Crystal & Theory & Work of separation W$_{sep}$ [J m-2] & Shortest nearest-neighbour distance across the interface [Å] & Interfacial dipole shift [eV] \\
\hline
Na$_4$OI$_2$(001) [I4/mmm] covered by RbCl(100) [Fm-3m], fit 2 & r2SCAN+rVV10 & 0.153 & 3.06 & -0.155 \\